First-principles data

hydroxylated MgO(111), with 13.1 bridging OH per nm², recoil ejection of Mg from the surface, kick along the outward normal to the Mg atom, which has 6 Mg-O bonds to the surface and lies 2.02 Å below the highest atom, 0.91 nm² cell at 0 K, one trajectory after a recoil of 22.13 eV by r²SCAN molecular dynamics => peak pull-back force F_max(Mg) 5.80 eV/Å, upward displacement of the Mg atom at maximum force 0.72 Å, angle between the flight direction and the surface normal as the Mg comes clear 0 °, kinetic energy of the outgoing magnesium atom transverse to the surface normal as it comes free 0.00 eV, substrate kinetic energy as the magnesium atom escapes from the surface 2.59 eV, maximum substrate atom displacement at the moment of Mg escape 1.82 Å